Rh2Te(213) surface (I4/mmm) by DFT-r2SCAN → γ_surf 1.1 J m⁻²
MgCu3(111) surface (Pm-3m) by DFT-r2SCAN → γ_surf 1.2 J m⁻²
AlBS3(110) surface (Cc) by DFT-r2SCAN → γ_surf 0.4 J m⁻²
WTc(001) surface (P42/mmc) by DFT-r2SCAN → γ_surf 3.2 J m⁻²
Tl2Ni2O7 (Imma), (110) surface, no spin by r2SCAN+U (remark: may be polar) → γ_surf 1.2 J m⁻²
Tl3SbS3(10-11) surface (R3m) by r2SCAN+rVV10 → γ_surf 0.3 J m⁻²
Y3AlC3(102) surface (Pnma) by DFT-r2SCAN → γ_surf 1.6 J m⁻²
BeGeP2 (Pmma), (103) surface by DFT-r2SCAN → γ_surf 0.8 J m⁻²
MgAl2GeN4 (I-42m), (110) surface by DFT-r2SCAN → γ_surf 2.2 J m⁻²
Sr4AgHgSnSb(201) surface (P4/mmm) by DFT-r2SCAN → γ_surf 0.6 J m⁻²
γ-In2Se3(0001) surface by r2SCAN+rVV10 (remark: perhaps lowered by a distortion) → γ_surf 0.4 J m⁻²
YTiTaO6(11-24) surface (P-3) by DFT-r2SCAN → γ_surf 1.1 J m⁻²
Ag2InGaTe2Se2 (Pc), (001) surface by DFT-r2SCAN → γ_surf 0.3 J m⁻²
ZnMnS2(001) surface (P-4m2) by DFT-r2SCAN → γ_surf 0.7 J m⁻²
ZnNi3O7(0001) surface (R-3), no spin by DFT-r2SCAN → γ_surf 0.3 J m⁻²
LiScO2(001) surface (I41/amd) by DFT-r2SCAN → γ_surf 1.0 J m⁻²
La2AlO4 (I4/mmm), (101) surface by DFT-r2SCAN → γ_surf 1.1 J m⁻²
LiCuAs(111) surface (F-43m) by DFT-PBEsol → γ_surf 0.8 J m⁻²
Cs6BeBi2Te (R-3m), (01-15) surface by r2SCAN+rVV10 → γ_surf 0.2 J m⁻²
LiBiTe2 (I41/amd), (211) surface by r2SCAN+rVV10 → γ_surf 0.3 J m⁻²
LiIn2S4 (Fd-3m), (110) surface by r2SCAN+rVV10 → γ_surf 0.3 J m⁻²
InAl4Bi2Sb3(110) surface (C2) by r2SCAN+rVV10 → γ_surf 0.7 J m⁻²
Ir5Sn6Bi(101) surface (I4mm) by DFT-r2SCAN → γ_surf 1.1 J m⁻²
Pt5Al2O4(10-11) surface (R3m) by DFT-r2SCAN → γ_surf 1.6 J m⁻²